First-principles data

Calculations on Hf3TaO (Pm-3m) with HISS+SOC yield an electronic DOS in a window of about ±0.2 eV centered on the Fermi energy of 0.328 states/eV per atom. When unstrained SrRuO3 (perovskite, Pnma) is measured, the ordered moment is 1.4 μB (for Ru, neutron diffraction). With r²SCAN+SOC, we obtain for tetragonal SRO (I4/mcm) (-1% biaxial strain in the (110) plane) an electronic DOS in a window of about ±0.2 eV centered on the Fermi energy of 0.249 states/eV per atom, a largest local magnetic moment (spin contribution) of 1.415 Bohr magnetons and a largest single-atom μ$_{orb}$ (magnitude) of 0.031 Bohr magnetons. With r2SCAN meta-GGA, we obtain for tetragonal RuPt (P4/mmm) (+4.5% shear strain between [100] and [001]) an electronic DOS in a window of about ±0.2 eV centered on the Fermi energy of 1.369 states/eV per atom, a Fermi-surface average of v$_F$ of 4.915 10⁵ m/s, an energy relative to the unstrained structure of 19.04 meV atom⁻¹ and a shearing stress (τ) of 9.332 GPa. With MVS, we obtain for CrSnO2 (P63/mmc) an electronic DOS in a window of about ±0.2 eV centered on the Fermi energy of 0.099 states/eV per atom, a spin polarisation in the vicinity of the Fermi level of 5.55 % and a largest local magnetic moment (spin contribution) of 2.969 Bohr magnetons. Calculations on tetragonal Nb$_2$Co (I4/mmm) with HSE06 hybrid DFT yield an electronic DOS in a window of about ±0.2 eV centered on the Fermi energy of 0.652 states/eV per atom, a spin polarisation in the vicinity of the Fermi level of 22.97 % and a largest local magnetic moment (spin contribution) of 1.795 Bohr magnetons. With HSE12s, we obtain for hexagonal MoIr$_3$ (P6$_3$/mmc) (remark: doubtful) an electronic DOS in a window of about ±0.2 eV centered on the Fermi energy of 0.421 states/eV per atom. Calculations on rhombohedral Hf$_2$V$_3$Pt (R$\bar{3}$m) with DFT (PBEsol) yield an electronic DOS in a window of about ±0.2 eV centered on the Fermi energy of 0.807 states/eV per atom, an isotropic shear modulus μ (Hill approximation) of 82.06 GPa, a VRH Young's modulus of 215.4 GPa, a C$_{11}$ of 282.4 GPa, a C$_{12}$ of 135.1 GPa and a C$_{13}$ of 141.0 GPa. With SCAN, we obtain for tetragonal LaTiNiAs$_2$ (I$\bar{4}$m2) an electronic DOS in a window of about ±0.2 eV centered on the Fermi energy of 0.944 states/eV per atom. Calculations on tetragonal Sr$_4$ZnAu (P4/mmm) with r²SCAN+rVV10 yield an electronic DOS in a window of about ±0.2 eV centered on the Fermi energy of 1.331 states/eV per atom. Calculations on NbNi2Al (P4/mmm) with r²SCAN+rVV10 yield an electronic DOS in a window of about ±0.2 eV centered on the Fermi energy of 0.669 states/eV per atom, a Fermi-surface average of v$_F$ of 4.325 10⁵ m/s, a ħω_p (directional average) of 6.168 eV, an in-plane Drude plasma frequency of 6.685 eV, a bulk resistivity × MFP, directional mean of 7.498 10⁻¹⁶ Ω m² and a bulk resistivity × MFP, basal plane of 6.271 10⁻¹⁶ Ω m². Calculations on cubic Nb$_3$In (Pm$\bar{3}$n) (+1% biaxial strain in the (110) plane) with HSE06 hybrid DFT yield an electronic DOS in a window of about ±0.2 eV centered on the Fermi energy of 1.167 states/eV per atom, an energy relative to the unstrained structure of -1.401 meV atom⁻¹ and an average in-plane stress (σ$_{xx}$ + σ$_{yy}$)/2 (tensile > 0) of 0.051 GPa. Calculations on hexagonal Ca$_3$Al$_4$Zn$_2$ (P$\bar{6}$2m) (on the lattice of Ca3Al4Sn2) with WC (remark: doubtful) yield an electronic DOS in a window of about ±0.2 eV centered on the Fermi energy of 0.456 states/eV per atom. With DFT-LDA, we obtain for tetragonal Cu$_2$Co$_2$PtNi (P4/mmm) (+1% biaxial strain in the (001) plane) an electronic DOS in a window of about ±0.2 eV centered on the Fermi energy of 1.228 states/eV per atom, a spin polarisation in the vicinity of the Fermi level of -68.37 % and a largest local magnetic moment (spin contribution) of 1.666 Bohr magnetons. With HISS, we obtain for tetragonal VRuSi (I4mm) (on the lattice of MoRuSi) an electronic DOS in a window of about ±0.2 eV centered on the Fermi energy of 0.545 states/eV per atom and a Fermi-surface average of v$_F$ of 4.118 10⁵ m/s. With rVV10, we obtain for trigonal HfZrS$_3$Te (P3m1) an electronic DOS in a window of about ±0.2 eV centered on the Fermi energy of 0.275 states/eV per atom, an isotropic shear modulus μ (Hill approximation) of 18.84 GPa, a VRH Young's modulus of 47.90 GPa, a C$_{11}$ of 104.4 GPa, a C$_{12}$ of 24.06 GPa and a C$_{13}$ of 12.60 GPa. Calculations on tetragonal ZrVSb (I4/mmm) with r2SCAN meta-GGA yield an electronic DOS in a window of about ±0.2 eV centered on the Fermi energy of 0.566 states/eV per atom. Calculations on tetragonal Ag$_4$SnBi (P4/mmm) with r2SCAN meta-GGA yield an electronic DOS in a window of about ±0.2 eV centered on the Fermi energy of 0.335 states/eV per atom. Calculations on rhombohedral LaPd$_4$Al$_3$ (R$\bar{3}$m) with HISS yield an electronic DOS in a window of about ±0.2 eV centered on the Fermi energy of 0.338 states/eV per atom, an isotropic shear modulus μ (Hill approximation) of 45.77 GPa, a VRH Young's modulus of 120.9 GPa, a C$_{11}$ of 192.7 GPa, a C$_{12}$ of 89.47 GPa and a C$_{13}$ of 75.98 GPa. Calculations on tetragonal LaHg$_3$Al (I4mm) (-1% biaxial strain in the (001) plane) with WC yield an electronic DOS in a window of about ±0.2 eV centered on the Fermi energy of 0.433 states/eV per atom. Calculations on Pd8SnGe (C2/m) with DFT (PBEsol) yield an electronic DOS in a window of about ±0.2 eV centered on the Fermi energy of 0.464 states/eV per atom. Calculations on trigonal Co$_2$PbGe$_2$ (P$\bar{3}$m1) with DFT (PBEsol) yield an electronic DOS in a window of about ±0.2 eV centered on the Fermi energy of 0.692 states/eV per atom, an isotropic shear modulus μ (Hill approximation) of 21.37 GPa, a VRH Young's modulus of 60.59 GPa, a C$_{11}$ of 138.8 GPa, a C$_{12}$ of 110.8 GPa and a C$_{13}$ of 82.58 GPa. With DFT (PBEsol), we obtain for tetragonal SrPd$_2$P$_2$ (P4/mmm) an electronic DOS in a window of about ±0.2 eV centered on the Fermi energy of 0.315 states/eV per atom, a ħω_p (directional average) of 4.377 eV, an in-plane Drude plasma frequency of 4.297 eV, a bare c-axis plasma frequency ω$_p$,c of 4.534 eV, a bulk resistivity × MFP, directional mean of 18.01 10⁻¹⁶ Ω m² and a bulk resistivity × MFP, basal plane of 19.05 10⁻¹⁶ Ω m². With r2SCAN meta-GGA, we obtain for tetragonal SrRuP (P4/nmm) (-1.6% biaxial strain in the (001) plane) an electronic DOS in a window of about ±0.2 eV centered on the Fermi energy of 0.495 states/eV per atom, an energy relative to the unstrained structure of 6.943 meV atom⁻¹ and an average in-plane stress (σ$_{xx}$ + σ$_{yy}$)/2 (tensile > 0) of -2.944 GPa. Calculations on tetragonal YRu$_2$GeSi (I4mm) (+1% biaxial strain in the (001) plane) with DFT (PBEsol) (remark: doubtful: the average over energy may be far from the value at the Fermi level itself, and can even change the other way) yield an electronic DOS in a window of about ±0.2 eV centered on the Fermi energy of 0.504 states/eV per atom.